Calculated properties

Zr2TiSi2 (P4/mbm) / vdW-DF (remark: doubtful: it includes the strain energy of another functional's geometry) / ΔE_mix vs. P4/mbm Ti3Si2 and P4/mbm Zr3Si2 -8.223 meV atom⁻¹